| crystal | symmetry | system | method | remark | valence band maximum below the vacuum level [eV] |
|---|---|---|---|---|---|
| (001) Sn3WO6 surface | C2/c | - | r²SCAN+rVV10 | - | 6.11 |
| Mg2TeO5 | C2/c | (100) surface | DFT-r2SCAN | - | 6.96 |
| (102) ZnGa2GeN4 surface | I-42m | - | DFT-r2SCAN | - | 5.56 |
| (100) Al2SeO6 surface | P42/mnm | - | DFT-r2SCAN | - | 8.30 |
| (102) AgZn2InS4 surface | I-42m | - | DFT-r2SCAN | - | 5.92 |
| (10-10) LiAsF6·3H2O surface | P63mc | - | r²SCAN+rVV10 | - | 8.82 |
| (100) tetragonal calcium titanate surface | - | - | DFT-r2SCAN | - | 6.55 |
| (111) CdSb-type zinc monoarsenide surface | - | - | r²SCAN+rVV10 | - | 4.59 |
| (100) AgBiOTe surface | P4/nmm | - | DFT-r2SCAN | - | 4.21 |
| (010) ZrGeTe4 surface | Cmc21 | - | r²SCAN+rVV10 | - | 4.88 |
| (10-1) RbAgHfTe3 surface | P21/m | - | DFT-r2SCAN | - | 2.58 |
| (121) orthorhombic neodymium orthoferrite surface | - | - | r²SCAN+U | 4f levels left out | 5.81 |